Simulation summary

An O atom (bonded to 3 In; 3.75 Å from the defect) at an O vacancy holding one H (charge +1; as H on metal; the missing O was bonded to 1 In, 2 Ga and 1 Zn; nearest metals Zn at 2.0 Å, Ga at 2.2 Å, In at 2.3 Å, Zn at 3.3 Å and Ga at 3.4 Å) in amorphous InGaZnO4 was studied in r²SCAN (remark: not checked against measurements; a learned potential made the glass; includes a lasting rearrangement of the glass; without the cell's charged background, about 0.2 eV higher per unit of positive charge; with the core hole its sign may differ), where its initial-state O 1s binding-energy shift (relative to its element's mean in the defect-free film) equals -0.49 eV and its initial-state O 1s binding-energy shift (relative to the same atom without the defect) equals 0.04 eV.
An O atom (bonded to 3 In and 1 Ga; 2.72 Å from the defect) at an O vacancy (charge +2; the missing O was bonded to 1 In and 2 Ga; nearest metals In at 2.1 Å, Ga at 2.6 Å, Ga at 2.7 Å, Zn at 3.2 Å and In at 3.3 Å) in a-In–Ga–Zn–O with cation ratio In:Ga:Zn = 2:1:1 was studied in r²SCAN (remark: not checked against measurements; a learned potential made the glass; without the cell's charged background, about 0.2 eV higher per unit of positive charge; with the core hole its sign may differ), where its initial-state O 1s binding-energy shift (relative to its element's mean in the defect-free film) equals 0.59 eV and its initial-state O 1s binding-energy shift (relative to the same atom without the defect) equals 0.14 eV.
An O atom (bonded to 2 In and 2 Zn; 2.71 Å from the defect) at an O vacancy holding one H (charge +1; as H on metal; the missing O was bonded to 1 In, 1 Ga and 2 Zn; nearest metals Zn at 1.9 Å, Zn at 1.9 Å, In at 2.3 Å, Ga at 2.9 Å and Ga at 3.6 Å) in amorphous In-Ga-Zn oxide (In:Ga:Zn = 1:1:2) was studied in r²SCAN (remark: not checked against measurements; a learned potential made the glass; without the cell's charged background, about 0.2 eV higher per unit of positive charge; with the core hole its sign may differ), where its initial-state O 1s binding-energy shift (relative to its element's mean in the defect-free film) equals 0.02 eV and its initial-state O 1s binding-energy shift (relative to the same atom without the defect) equals 0.20 eV.
An O atom (bonded to 2 Ga and 1 Zn; 3.89 Å from the defect) at an O vacancy (charge +2; the missing O was bonded to 3 Ga; nearest metals Ga at 2.2 Å, Ga at 2.2 Å, Ga at 2.8 Å, Ga at 3.3 Å and Zn at 3.4 Å) in amorphous oxide of Ga and Zn in the atomic ratio 2:1 was studied in r²SCAN (remark: not checked against measurements; a learned potential made the glass; includes a lasting rearrangement of the glass; without the cell's charged background, about 0.2 eV higher per unit of positive charge; with the core hole its sign may differ), where its initial-state O 1s binding-energy shift (relative to its element's mean in the defect-free film) equals 0.14 eV and its initial-state O 1s binding-energy shift (relative to the same atom without the defect) equals 0.02 eV.
An O atom (bonded to 3 Ga; 2.43 Å from the defect) at an O vacancy holding one H (charge +1; as H on metal; the missing O was bonded to 4 Ga; nearest metals Ga at 1.8 Å, Ga at 2.1 Å, Ga at 2.2 Å, Ga at 2.3 Å and Ga at 3.4 Å) in amorphous Ga2O3 was studied in r²SCAN (remark: not checked against measurements; a learned potential made the glass; without the cell's charged background, about 0.2 eV higher per unit of positive charge; with the core hole its sign may differ), where its initial-state O 1s binding-energy shift (relative to its element's mean in the defect-free film) equals 0.19 eV and its initial-state O 1s binding-energy shift (relative to the same atom without the defect) equals 0.47 eV.
Within r²SCAN, an O atom (bonded to 2 In and 1 Ga; 2.87 Å from the defect) at interstitial H (charge +1; as a hydroxyl; nearest metals Zn at 2.3 Å, Zn at 2.4 Å, Zn at 2.8 Å, In at 2.9 Å and Zn at 2.9 Å) in a-In–Ga–Zn–O with cation ratio In:Ga:Zn = 4:2:3 (remark: not checked against measurements; a learned potential made the glass; without the cell's charged background, about 0.2 eV higher per unit of positive charge; with the core hole its sign may differ) is found to have an initial-state O 1s binding-energy shift (relative to its element's mean in the defect-free film) of -0.11 eV and an initial-state O 1s binding-energy shift (relative to the same atom without the defect) of 0.10 eV.
An O atom (bonded to 1 In and 3 Zn; 3.36 Å from the defect) at an O vacancy (charge 0; the missing O was bonded to 1 In and 3 Zn; nearest metals Zn at 1.7 Å, Zn at 1.8 Å, In at 2.0 Å, Zn at 2.4 Å and In at 3.3 Å) in amorphous oxide of In and Zn in the atomic ratio 1:3 was studied in r²SCAN (remark: not checked against measurements; a learned potential made the glass; with the core hole its sign may differ), where its initial-state O 1s binding-energy shift (relative to its element's mean in the defect-free film) equals 0.48 eV and its initial-state O 1s binding-energy shift (relative to the same atom without the defect) equals 0.18 eV.
Within r²SCAN, an O atom (bonded to 1 In, 1 Ga and 2 Zn; 3.08 Å from the defect) at an O vacancy holding one H (charge -1; as H on metal; the missing O was bonded to 1 Ga and 2 Zn; nearest metals Zn at 2.0 Å, Zn at 2.0 Å, Ga at 2.1 Å, In at 2.6 Å and Ga at 3.3 Å) in a-In–Ga–Zn–O with cation ratio In:Ga:Zn = 5:1:3 (remark: not checked against measurements; a learned potential made the glass; metals trap two of the electrons, and in HSE06 such forms are almost never as stable as charge +1; without the cell's charged background, about 0.2 eV higher per unit of positive charge; with the core hole its sign may differ) is found to have an initial-state O 1s binding-energy shift (relative to its element's mean in the defect-free film) of 0.44 eV and an initial-state O 1s binding-energy shift (relative to the same atom without the defect) of 0.04 eV.
Within r²SCAN, an O atom (neighbours Zn at 1.92 Å (which has 4 O), In at 2.15 Å (5 O), In at 2.25 Å (6 O), In at 2.33 Å (6 O)) in a-In–Ga–Zn–O with cation ratio In:Ga:Zn = 5:1:6 (melt-quench model no. 4, without defects) (remark: not checked against measurements; a learned potential made the glass) is found to have an initial-state O 1s binding-energy shift (relative to its element's mean in the defect-free film) of 0.19 eV.
Within r²SCAN, an O atom (bonded to 1 In and 2 Ga; 3.26 Å from the defect) at interstitial H (charge +1; as a hydroxyl; nearest metals Ga at 2.5 Å, In at 2.7 Å, Ga at 2.8 Å, Zn at 2.8 Å and In at 2.9 Å) in a-In–Ga–Zn–O with cation ratio In:Ga:Zn = 2:2:1 (remark: not checked against measurements; a learned potential made the glass; without the cell's charged background, about 0.2 eV higher per unit of positive charge; with the core hole its sign may differ) is found to have an initial-state O 1s binding-energy shift (relative to its element's mean in the defect-free film) of 0.31 eV and an initial-state O 1s binding-energy shift (relative to the same atom without the defect) of 0.07 eV.
Within r²SCAN, an O atom (bonded to 3 Ga; 3.34 Å from the defect) at interstitial H (charge +1; as a hydroxyl; nearest metals Zn at 2.4 Å, Ga at 2.4 Å, Ga at 2.5 Å, Ga at 2.5 Å and Zn at 2.6 Å) in a-In–Ga–Zn–O with cation ratio In:Ga:Zn = 1:3:6 (remark: not checked against measurements; a learned potential made the glass; includes a lasting rearrangement of the glass; without the cell's charged background, about 0.2 eV higher per unit of positive charge; with the core hole its sign may differ) is found to have an initial-state O 1s binding-energy shift (relative to its element's mean in the defect-free film) of 0.33 eV and an initial-state O 1s binding-energy shift (relative to the same atom without the defect) of 0.56 eV.
Within r²SCAN, an O atom (bonded to 4 In; 2.96 Å from the defect) at interstitial H (charge -1; as a hydroxyl; nearest metals Ga at 2.3 Å, In at 2.4 Å, Zn at 2.7 Å, In at 2.7 Å and Zn at 2.8 Å) in a-In–Ga–Zn–O with cation ratio In:Ga:Zn = 2:1:2 (remark: not checked against measurements; a learned potential made the glass; it may ionize in a larger cell; metals trap two of the electrons, and in HSE06 such forms are almost never as stable as charge +1; without the cell's charged background, about 0.2 eV higher per unit of positive charge; with the core hole its sign may differ) is found to have an initial-state O 1s binding-energy shift (relative to its element's mean in the defect-free film) of 0.48 eV and an initial-state O 1s binding-energy shift (relative to the same atom without the defect) of -0.18 eV.